Calculated properties

Crystal & System & Method & Remark & Result \\
\hline
reaction H2* + Cl* → HCl* + H* on Al-terminated θ-CuAl2(001) precovered with 9.6 Cl per nm² & slab area 1.46 × 10⁻¹⁴ cm² per cell & RPBE//rev-vdW-DF2 & the layer has a lower arrangement that the search missed; the barrier may be too high, as the path starts above the reactants' lowest state; the surface itself rearranges; may include a further rebuilding of the surface & transition-state destabilisation relative to the clean surface, both energies referenced to the gas (positive = less stable) 0.97 eV \\
C2H5 adsorbed on Ru(10-15) & - & r2SCAN+rVV10//rev-vdW-DF2 & the same calculation in rev-vdW-DF2 missed its lab check & formation energy with CH$_{4}$(g) and H$_{2}$(g) as reference states 0.41 eV \\